r2SCAN+rVV10 gives monoclinic Ba3N2Sn2 in P21/m, No. 11 a formation energy of -0.75 eV per atom.
r2SCAN gives monoclinic Ba2Fe2Ge2N in C2/m, No. 12 a formation energy of -0.51 eV per atom.
r2SCAN+U+rVV10 predicts that RbCoFe2Cl8 in P-1 has a formation energy of -1.24 eV per atom.
r2SCAN predicts that trigonal Cr3NiSb4 in P-3m1, No. 164 has a formation energy of -0.15 eV per atom.